{"compound": "CsLiTe2", "space_group": "I-42d, #122", "method": "r2SCAN+rVV10", "interband imaginary permittivity ε″ at 0.5 eV": 0.42, "interband imaginary permittivity ε″ at 0.75 eV": 0.23, "interband imaginary permittivity ε″ at 1 eV": 0.50, "interband imaginary permittivity ε″ at 1.25 eV": 0.45, "interband imaginary permittivity ε″ at 1.5 eV": 0.37, "interband imaginary permittivity ε″ at 2 eV": 0.73}
{"compound": "Mg3ZnIn2", "space_group": "Ibam, #72", "method": "r2SCAN", "interband imaginary permittivity ε″ at 0.5 eV": 51, "interband imaginary permittivity ε″ at 0.75 eV": 43, "interband imaginary permittivity ε″ at 1 eV": 34, "interband imaginary permittivity ε″ at 1.25 eV": 21, "interband imaginary permittivity ε″ at 1.5 eV": 44, "interband imaginary permittivity ε″ at 2 eV": 40}
{"compound": "Mg3Ag4Ga", "space_group": "Immm, #71", "method": "r2SCAN", "interband imaginary permittivity ε″ at 0.5 eV": 82, "interband imaginary permittivity ε″ at 0.75 eV": 45, "interband imaginary permittivity ε″ at 1 eV": 27, "interband imaginary permittivity ε″ at 1.25 eV": 27, "interband imaginary permittivity ε″ at 1.5 eV": 21, "interband imaginary permittivity ε″ at 2 eV": 15}
{"compound": "YIr2AlB", "space_group": "Cmcm", "method": "r2SCAN", "interband imaginary permittivity ε″ at 0.5 eV": 55, "interband imaginary permittivity ε″ at 0.75 eV": 37, "interband imaginary permittivity ε″ at 1 eV": 21, "interband imaginary permittivity ε″ at 1.25 eV": 22, "interband imaginary permittivity ε″ at 1.5 eV": 23, "interband imaginary permittivity ε″ at 2 eV": 16}
{"compound": "La2Pd3AlSi4", "space_group": "P-4m2, #115", "method": "r2SCAN", "interband imaginary permittivity ε″ at 0.5 eV": 48, "interband imaginary permittivity ε″ at 0.75 eV": 28, "interband imaginary permittivity ε″ at 1 eV": 19, "interband imaginary permittivity ε″ at 1.25 eV": 17, "interband imaginary permittivity ε″ at 1.5 eV": 19, "interband imaginary permittivity ε″ at 2 eV": 15}
{"compound": "La4SnSbS2", "space_group": "P2/m, #10", "method": "r2SCAN+rVV10", "interband imaginary permittivity ε″ at 3 eV": 7.7, "interband imaginary permittivity ε″ at 5 eV": 6.7}
{"compound": "Mg8ZnIn2", "space_group": "Immm, #71", "method": "r2SCAN", "interband imaginary permittivity ε″ at 0.5 eV": 63, "interband imaginary permittivity ε″ at 0.75 eV": 43, "interband imaginary permittivity ε″ at 1 eV": 33, "interband imaginary permittivity ε″ at 1.25 eV": 67, "interband imaginary permittivity ε″ at 1.5 eV": 62, "interband imaginary permittivity ε″ at 2 eV": 32}
{"compound": "La3Pt2AuIn3", "space_group": "P-62m, #189", "method": "r2SCAN", "interband imaginary permittivity ε″ at 0.5 eV": 37, "interband imaginary permittivity ε″ at 0.75 eV": 21, "interband imaginary permittivity ε″ at 1 eV": 23, "interband imaginary permittivity ε″ at 1.25 eV": 31, "interband imaginary permittivity ε″ at 1.5 eV": 35, "interband imaginary permittivity ε″ at 2 eV": 17}
{"compound": "Y3PtAgAuIn3", "space_group": "P-6", "method": "r2SCAN", "interband imaginary permittivity ε″ at 0.5 eV": 19, "interband imaginary permittivity ε″ at 0.75 eV": 14, "interband imaginary permittivity ε″ at 1 eV": 35, "interband imaginary permittivity ε″ at 1.25 eV": 41, "interband imaginary permittivity ε″ at 1.5 eV": 30, "interband imaginary permittivity ε″ at 2 eV": 22}
{"compound": "Ba2Rh12Si7", "space_group": "P-6, #174", "method": "r2SCAN", "interband imaginary permittivity ε″ at 0.5 eV": 71, "interband imaginary permittivity ε″ at 0.75 eV": 44, "interband imaginary permittivity ε″ at 1 eV": 40, "interband imaginary permittivity ε″ at 1.25 eV": 37, "interband imaginary permittivity ε″ at 1.5 eV": 29, "interband imaginary permittivity ε″ at 2 eV": 22}
{"compound": "TbAl2Si2", "space_group": "P-3m1, #164", "method": "r2SCAN", "interband imaginary permittivity ε″ at 3 eV": 18, "interband imaginary permittivity ε″ at 5 eV": 12}
{"compound": "LaPd2P", "space_group": "Cmcm, #63", "method": "r2SCAN", "interband imaginary permittivity ε″ at 3 eV": 11, "interband imaginary permittivity ε″ at 5 eV": 7.1}
{"compound": "Ti4Co3Rh", "space_group": "R-3m, #166", "method": "r2SCAN", "interband imaginary permittivity ε″ at 0.5 eV": 48, "interband imaginary permittivity ε″ at 0.75 eV": 29, "interband imaginary permittivity ε″ at 1 eV": 21, "interband imaginary permittivity ε″ at 1.25 eV": 17, "interband imaginary permittivity ε″ at 1.5 eV": 16, "interband imaginary permittivity ε″ at 2 eV": 19}
{"compound": "Mg2Al", "space_group": "P-62m, #189", "method": "r2SCAN", "interband imaginary permittivity ε″ at 3 eV": 6.2, "interband imaginary permittivity ε″ at 5 eV": 1.1}
{"compound": "ZrRhIn2", "space_group": "Cmcm, #63", "method": "r2SCAN", "interband imaginary permittivity ε″ at 0.5 eV": 46, "interband imaginary permittivity ε″ at 0.75 eV": 38, "interband imaginary permittivity ε″ at 1 eV": 34, "interband imaginary permittivity ε″ at 1.25 eV": 36, "interband imaginary permittivity ε″ at 1.5 eV": 34, "interband imaginary permittivity ε″ at 2 eV": 26}
{"compound": "Sr2LaPt4Sn3", "space_group": "P-4m2", "method": "r2SCAN", "interband imaginary permittivity ε″ at 0.5 eV": 57, "interband imaginary permittivity ε″ at 0.75 eV": 39, "interband imaginary permittivity ε″ at 1 eV": 24, "interband imaginary permittivity ε″ at 1.25 eV": 22, "interband imaginary permittivity ε″ at 1.5 eV": 22, "interband imaginary permittivity ε″ at 2 eV": 13}
{"compound": "Mg3In5Ga3", "space_group": "P-62m, #189", "method": "r2SCAN", "interband imaginary permittivity ε″ at 3 eV": 6.4, "interband imaginary permittivity ε″ at 5 eV": 2.0}
{"compound": "Zr2NiIr", "space_group": "Pmn21, #31", "method": "r2SCAN", "interband imaginary permittivity ε″ at 3 eV": 16, "interband imaginary permittivity ε″ at 5 eV": 12}
{"compound": "YNi2Te3", "space_group": "P21/m, #11", "method": "r2SCAN", "interband imaginary permittivity ε″ at 0.5 eV": 45, "interband imaginary permittivity ε″ at 0.75 eV": 31, "interband imaginary permittivity ε″ at 1 eV": 19, "interband imaginary permittivity ε″ at 1.25 eV": 9.7, "interband imaginary permittivity ε″ at 1.5 eV": 7.7, "interband imaginary permittivity ε″ at 2 eV": 6.2}
{"compound": "LaPtSn2", "space_group": "Cmcm, #63", "method": "r2SCAN", "interband imaginary permittivity ε″ at 3 eV": 17, "interband imaginary permittivity ε″ at 5 eV": 9.1}
{"compound": "ScMg2Rh", "space_group": "Cmcm, #63", "method": "r2SCAN", "interband imaginary permittivity ε″ at 3 eV": 13, "interband imaginary permittivity ε″ at 5 eV": 5.1}
{"compound": "MgIn5", "space_group": "C2/m, #12", "method": "r2SCAN", "interband imaginary permittivity ε″ at 0.5 eV": 209, "interband imaginary permittivity ε″ at 0.75 eV": 108, "interband imaginary permittivity ε″ at 1 eV": 72, "interband imaginary permittivity ε″ at 1.25 eV": 54, "interband imaginary permittivity ε″ at 1.5 eV": 33, "interband imaginary permittivity ε″ at 2 eV": 13}
{"compound": "Ni2CuSb", "space_group": "I4/mmm", "method": "r2SCAN", "interband imaginary permittivity ε″ at 3 eV": 11, "interband imaginary permittivity ε″ at 5 eV": 9.5}
{"compound": "SrLa2Ru", "space_group": "R3m, #160", "method": "r2SCAN", "interband imaginary permittivity ε″ at 3 eV": 12, "interband imaginary permittivity ε″ at 5 eV": 3.6}
{"compound": "NiRhZn3", "space_group": "Cmcm, #63", "method": "r2SCAN", "interband imaginary permittivity ε″ at 3 eV": 9.3, "interband imaginary permittivity ε″ at 5 eV": 8.4}
{"compound": "Ti6CBi", "space_group": "R-3m", "method": "r2SCAN", "interband imaginary permittivity ε″ at 0.5 eV": 36, "interband imaginary permittivity ε″ at 0.75 eV": 29, "interband imaginary permittivity ε″ at 1 eV": 26, "interband imaginary permittivity ε″ at 1.25 eV": 31, "interband imaginary permittivity ε″ at 1.5 eV": 28, "interband imaginary permittivity ε″ at 2 eV": 31}
{"compound": "Y3CBi", "space_group": "Pm-3m", "method": "r2SCAN", "interband imaginary permittivity ε″ at 0.5 eV": 14, "interband imaginary permittivity ε″ at 0.75 eV": 14, "interband imaginary permittivity ε″ at 1 eV": 17, "interband imaginary permittivity ε″ at 1.25 eV": 21, "interband imaginary permittivity ε″ at 1.5 eV": 14, "interband imaginary permittivity ε″ at 2 eV": 6.4}
{"compound": "CaYAuGa", "space_group": "P4mm, #99", "method": "r2SCAN", "interband imaginary permittivity ε″ at 3 eV": 8.9, "interband imaginary permittivity ε″ at 5 eV": 4.7}
{"compound": "La4Pt2Au", "space_group": "I41/amd, #141", "method": "r2SCAN", "interband imaginary permittivity ε″ at 0.5 eV": 66, "interband imaginary permittivity ε″ at 0.75 eV": 50, "interband imaginary permittivity ε″ at 1 eV": 47, "interband imaginary permittivity ε″ at 1.25 eV": 35, "interband imaginary permittivity ε″ at 1.5 eV": 28, "interband imaginary permittivity ε″ at 2 eV": 11}
{"compound": "Pd8Zn", "space_group": "I4/mmm", "method": "r2SCAN", "interband imaginary permittivity ε″ at 0.5 eV": 79, "interband imaginary permittivity ε″ at 0.75 eV": 55, "interband imaginary permittivity ε″ at 1 eV": 43, "interband imaginary permittivity ε″ at 1.25 eV": 35, "interband imaginary permittivity ε″ at 1.5 eV": 26, "interband imaginary permittivity ε″ at 2 eV": 18}
{"compound": "EuAgSb", "space_group": "P63/mmc", "method": "r2SCAN+rVV10", "interband imaginary permittivity ε″ at 0.5 eV": 12, "interband imaginary permittivity ε″ at 0.75 eV": 9.5, "interband imaginary permittivity ε″ at 1 eV": 8.0, "interband imaginary permittivity ε″ at 1.25 eV": 4.4, "interband imaginary permittivity ε″ at 1.5 eV": 4.6, "interband imaginary permittivity ε″ at 2 eV": 13}
{"compound": "Mg2Pt5Cu", "space_group": "I4/mmm, #139", "method": "r2SCAN", "interband imaginary permittivity ε″ at 0.5 eV": 64, "interband imaginary permittivity ε″ at 0.75 eV": 44, "interband imaginary permittivity ε″ at 1 eV": 27, "interband imaginary permittivity ε″ at 1.25 eV": 24, "interband imaginary permittivity ε″ at 1.5 eV": 25, "interband imaginary permittivity ε″ at 2 eV": 21}